Calculated properties

[r2SCAN+rVV10] C15H15FN2O2 (P-1): distance to the next valence band = 0.00 eV
[r2SCAN meta-GGA] Cu2AgAu6 (#12): shear modulus = 21.3 GPa, Young's modulus = 61.0 GPa, Poisson ratio = 0.43, density = 16 g/cm³, hydrostatic bulk modulus = 146 GPa, universal anisotropy index = 4.1
[r2SCAN meta-GGA] Cr2C (dichromium carbide) (#164): electrons per atom (filled shells, Cr 3d) = 5.0, band centre from the Fermi level (filled shells, Cr 3d) = -2.51 eV, electrons per atom (filled shells, C 2p) = 3.2, band centre from the Fermi level (filled shells, C 2p) = -5.02 eV
[r2SCAN+rVV10 shifted to the HSE06 gap] Cr(C3H6O)2(SCN)2 (P-1): refractive index at long wavelengths = 1.77, electronic permittivity = 3.14, refractive index at 589 nm = 1.84, birefringence at long wavelengths = 0.417, birefringence at 589 nm = 0.479, onset of direct absorption at 1 per μm = 2.66 eV
[r2SCAN+rVV10] C9H11ClN4 (#2): electrons per atom (filled shells, C 2p) = 2.7, band centre from the valence band top (filled shells, C 2p) = -5.15 eV, electrons per atom (filled shells, H 1s) = 0.7, band centre from the valence band top (filled shells, H 1s) = -4.97 eV, electrons per atom (filled shells, N 2p) = 3.5, band centre from the valence band top (filled shells, N 2p) = -3.82 eV
[r2SCAN+U] CrVO4-type vanadium(III) orthophosphate: net magnetic moment = 0.0 μB per atom
[r2SCAN+rVV10] Zr2SiAsSe2 (P-4m2) (remark: metallic, and in good metals electrons carry most of the heat): bulk over shear modulus = 1.80, longitudinal sound speed = 5.40 km/s, transverse sound speed = 3.05 km/s, mean sound speed = 3.40 km/s, Debye temperature = 379 K, minimum lattice thermal conductivity = 0.90 W/(m K)
[HSE06 hybrid DFT] K2HgZn3F12 (#12): calculated gap of one spin = 5.62 eV